{"compound": "SnHg3ZnTe5", "space_group": "R3m", "method": "DFT-HSE06", "calculated E_g^dir [eV]": 0.733, "hole effective mass m_h* harmonically averaged over directions [m0]": 0.422}
{"compound": "Al4PAs2Sb", "space_group": "I-4", "method": "DFT-PBEsol", "V/N [Å^3/atom]": 24}
{"compound": "SiZrCN", "space_group": "R3m", "method": "DFT-r2SCAN", "V/N [Å^3/atom]": 10}
{"compound": "AgYGaSn", "space_group": "Pmmm", "method": "MACE-MPA-0 (machine-learned potential)", "V/N [Å^3/atom]": 22}
{"compound": "YAlC", "space_group": "Cmcm", "method": "DFT-PBEsol", "ΔE_f [eV per atom]": -0.5}
{"compound": "PbSnSSe", "space_group": "C2/m", "method": "SevenNet-0 (machine-learned potential)", "isotropic shear modulus μ (Hill approximation) [GPa]": 19.32, "Hill Young's modulus E_H [GPa]": 51.01, "Voigt-Reuss-Hill Poisson ratio ν_VRH": 0.320, "polycrystalline longitudinal sound velocity [km s⁻¹]": 3.327, "transverse elastic wave velocity in the polycrystal [km s⁻¹]": 1.711, "elastic-constant Debye temperature T_D [K]": 189.0}
{"compound": "Cu2FeSiS4", "space_group": "I-42m", "method": "HISS", "remark": "not the ground state", "calculated band-gap energy [eV]": 2.9}
{"compound": "TiZr2Se3S3", "space_group": "P1", "method": "MACE-MPA-0+D3(BJ) (machine-learned potential)", "isotropic shear modulus μ (Hill approximation) [GPa]": 24.74, "Hill Young's modulus E_H [GPa]": 61.00, "Voigt-Reuss-Hill Poisson ratio ν_VRH": 0.233}
{"compound": "CsLiTeCl6", "space_group": "P312", "system": "2 GPa", "method": "DFT (LDA)", "V/N [Å^3/atom]": 28}
{"compound": "MnS2", "space_group": "R-3m", "method": "rVV10", "average DOS within approximately ±0.2 eV of the Fermi level [states/eV per atom]": 0.293, "Fermi-surface average of v_F [10⁵ m/s]": 1.944, "spin polarisation near the Fermi level [%]": -6.68, "highest spin magnetic moment among all atomic sites [μB]": 2.833, "expt.": "MnS2 (pyrite, Pa-3): ordered moment = 5 μB (for Mn)"}
{"compound": "MgZnSn2O6", "space_group": "R3", "method": "MACE-MPA-0 (machine-learned potential)", "bulk modulus [GPa]": 147}
{"compound": "In4GaAl3As8", "space_group": "I-4m2", "method": "PET-MAD-S 1.6+D3(BJ) (machine-learned potential)", "isotropic shear modulus μ (Hill approximation) [GPa]": 31.58, "Hill Young's modulus E_H [GPa]": 81.26, "C11 [GPa]": 112.4, "C12 [GPa]": 28.29, "C13 [GPa]": 49.85, "C33 [GPa]": 90.82}
{"compound": "CaCdGe", "space_group": "P4/nmm", "method": "PET-MAD-S 1.6 (machine-learned potential)", "minimum optical phonon frequency ω_min at the Γ point (imaginary modes negative) [cm^-1]": 78.23}
{"compound": "Mg3Sc2Os", "space_group": "P4/mmm", "method": "r2SCAN-L", "average DOS within approximately ±0.2 eV of the Fermi level [states/eV per atom]": 0.404}
{"compound": "barium disulfide (BaS2)", "space_group": "Immm", "system": "under biaxial strain of +2.4% in the (010) plane", "method": "GAM", "elastic strain energy [meV atom⁻¹]": 5.399, "half-trace of the in-plane stress tensor (compression negative) [GPa]": 1.131}
{"compound": "TiAuNiAl", "space_group": "F-43m", "method": "DFT-PBEsol", "ΔE_f [eV per atom]": -0.5}
{"compound": "Rb3TaS2Se2", "space_group": "Fmm2", "method": "AM05", "remark": "doubtful: it includes the strain energy of another functional's geometry", "ΔE_f [eV per atom]": -1.1}
{"compound": "ScPt6Cu", "space_group": "P4/mmm", "method": "WC", "average DOS within approximately ±0.2 eV of the Fermi level [states/eV per atom]": 0.937}
{"compound": "YNbO4", "space_group": "F-43m", "method": "AM05", "remark": "doubtful", "hole effective mass m_h* harmonically averaged over directions [m0]": 2.216}
{"compound": "NbZrCN", "space_group": "Pmm2", "method": "DFT-HSE06", "V/N [Å^3/atom]": 11}
{"compound": "Rb2AgCuTe2", "space_group": "P-6m2", "method": "PET-MAD-S 1.6+D3(BJ) (machine-learned potential)", "isotropic shear modulus μ (Hill approximation) [GPa]": 17.93, "Hill Young's modulus E_H [GPa]": 44.69, "C11 [GPa]": 72.34, "C12 [GPa]": 30.26, "C13 [GPa]": 13.35, "C33 [GPa]": 33.11}
{"compound": "LiLuSiCO6", "space_group": "R3", "method": "HSE06+BSE", "remark": "doubtful", "binding energy of the lowest Q = 0 exciton [eV]": 1.784, "lowest dipole-allowed exciton energy [eV]": 5.094, "n at 589 nm including e–h interaction": 1.845}
{"compound": "CsRbIn2I4", "space_group": "C2", "method": "DFT-r2SCAN", "hole effective mass m_h* harmonically averaged over directions [m0]": 0.628, "ω_max(Γ) of the simulation cell [cm^-1]": 85.76, "E_mix (ref. CsInI2 and RbInI2, both C2/c) [meV atom⁻¹]": 4.480}
{"compound": "La2Ti2GeO9", "space_group": "C2/m", "method": "MACE-MPA-0 (machine-learned potential)", "ΔE_f [eV per atom]": -3.1}